At the PET-OMat-S (machine-learned potential) level, a neutral Hf vacancy (site 2 of 2) in Hf2TiNbN4 [I-4m2] (32-atom cell, from the pure elements) shows a formation energy of 2.64 eV.

At the PET-MAD-S 1.6 (machine-learned potential) level, the Vac_N^0 defect (site 2 of 2) in tetragonal Ti3CN2 [No. 129] (relative to the pure elements, supercell of 48 atoms) shows a formation energy of 2.95 eV.

At the r²SCAN level, a neutral Ga vacancy (5-fold site) in YSc5Ga2N8 [Cm] (48-atom cell, from the pure elements) shows a formation energy of 5.33 eV.

According to DFT-LDA, a neutral As vacancy in SrBiAsO5 [P-1] (32-atom cell, from the pure elements) (remark: doubtful: it includes the strain energy of another functional's geometry) has a formation energy of 6.81 eV.

At the r2SCAN+SOC level, the Sr_i^0 defect in rhombohedral Sr-Ir-Zn compound SrIr2Zn [No. 166] (relative to the pure elements, supercell of 32 atoms) (remark: doubtful: it includes the strain energy of another functional's geometry) shows a formation energy of 0.81 eV.

At the r²SCAN level, the F_i^0 defect in tetragonal magnesium zinc telluride (MgZn2Te3) [No. 119] (relative to the pure elements, supercell of 30 atoms) shows a formation energy of -2.86 eV.

At the BEEF-vdW level, the H_i^0 defect in trigonal barium ruthenium copper oxide (Ba3RuCu2O9) [No. 164] (relative to the pure elements, supercell of 30 atoms) (remark: doubtful: it includes the strain energy of another functional's geometry) shows a formation energy of -0.64 eV.

According to r²SCAN, the Vac_Ga^0 defect in tetragonal Sr-Ag-Ga compound SrAg3Ga [No. 107] (relative to the pure elements, supercell of 25 atoms) has a formation energy of 0.06 eV.

According to r2SCAN+rVV10, the In_Al^0 defect (next to 3 P and 1 Sb) in monoclinic Al2In3P4Sb [No. 8] (relative to the pure elements, supercell of 30 atoms) has a formation energy of 0.21 eV.

At the N12 level, the Vac_Tl^0 defect in monoclinic sodium thallium indium sulfide (Na2TlInS4) [No. 10] (relative to the pure elements, supercell of 32 atoms) (remark: doubtful: it includes the strain energy of another functional's geometry) shows a formation energy of 4.19 eV.

At the HSE level, the Ga_i^0 defect in triclinic GaBa2AsO [No. 2] (relative to the pure elements, supercell of 30 atoms) (remark: doubtful: it includes the strain energy of another functional's geometry) shows a formation energy of 1.61 eV.

At the HSE level, the Hf_Ta^0 defect in hexagonal hafnium tantalum boride (HfTaB4) [No. 191] (relative to the pure elements, supercell of 54 atoms) (remark: doubtful: it includes the strain energy of another functional's geometry) shows a formation energy of -1.09 eV.

According to SG4, the Ti_Si^0 defect (next to 4 Mo, 2 Si and 4 Ti) in monoclinic titanium molybdenum silicide (Ti2Mo4Si5) [No. 15] (relative to the pure elements, supercell of 44 atoms) (remark: doubtful: it includes the strain energy of another functional's geometry) has a formation energy of 1.96 eV.

At the HSE level, the Vac_Zn^0 defect in tetragonal rhodium zinc germanide (Rh4ZnGe2) [No. 123] (relative to the pure elements, supercell of 28 atoms) (remark: doubtful: it includes the strain energy of another functional's geometry) shows a formation energy of 1.65 eV.

At the PET-OMat-S (machine-learned potential) level, a neutral Pd vacancy (10-fold site) in MnPd5Bi [P4/mmm] (28-atom cell, from the pure elements) shows a formation energy of 1.11 eV.

At the HSE level, the Al_W^0 defect in orthorhombic aluminum manganese tungsten oxide (Al2MnWO8) [No. 65] (relative to the pure elements, supercell of 48 atoms) (remark: doubtful: it includes the strain energy of another functional's geometry) shows a formation energy of 4.46 eV.

According to PET-MAD-S 1.6 (machine-learned potential), the Zr_i^0 defect in hexagonal Hf-Zr-In compound Hf3ZrIn3 [No. 176] (relative to the pure elements, supercell of 28 atoms) has a formation energy of 3.54 eV.

At the MACE-MPA-0 (machine-learned potential) level, the Vac_Cu^0 defect in cubic Mg-Ti-Cu compound MgTiCu4 [No. 216] (relative to the pure elements, supercell of 24 atoms) shows a formation energy of 1.13 eV.

According to DFT-LDA, the Vac_S^0 defect (site 4 of 6) in monoclinic cadmium zinc sulfide (Cd5ZnS6) [No. 6] (relative to the pure elements, supercell of 24 atoms) (remark: doubtful: it includes the strain energy of another functional's geometry) has a formation energy of 3.19 eV.

According to r2SCAN+SOC, the Vac_Zr^0 defect (next to 1 N) in tetragonal Nb2Zr2CN [No. 99] (relative to the pure elements, supercell of 24 atoms) has a formation energy of 2.94 eV.

At the GGA-PBEsol level, the Vac_Au^0 defect (4-fold site) in tetragonal Ca-Au-Ga-Al compound CaAu2GaAl [No. 129] (relative to the pure elements, supercell of 30 atoms) shows a formation energy of 1.18 eV.

According to MS-B86bl, the Si_Ni^0 defect in rhombohedral niobium nickel silicide (Nb2Ni3Si) [No. 166] (relative to the pure elements, supercell of 24 atoms) (remark: doubtful: it includes the strain energy of another functional's geometry) has a formation energy of -1.16 eV.

At the r2SCAN+D3(BJ) level, the Vac_Se^0 defect (site 2 of 4) in orthorhombic tantalum niobium tungsten selenide (TaNb2WSe8) [No. 44] (relative to the pure elements, supercell of 24 atoms) (remark: doubtful: the cell's symmetry or starting geometry may have kept it from a lower structure) shows a formation energy of 2.43 eV.

According to GGA-PBEsol, a neutral Pt-on-Ta antisite in TaMoCo4Pt2 [Amm2] (32-atom cell, from the pure elements) has a formation energy of 2.39 eV.